Calculated properties

hybrid DFT (HSE06) run on CaGaSiH [No. 156] finished: theoretical Eg (direct) = 1.83 eV
hybrid DFT (HSE06) run on Tl2Au2P2Se6 [No. 12] finished: theoretical Eg (direct) = 1.69 eV
DFT (PBE) run on NiCrO4 [Cmcm] finished: theoretical Eg (direct) = 1.07 eV
hybrid DFT (HSE06) run on YAlB2O6 [No. 15] finished: theoretical Eg (direct) = 7.83 eV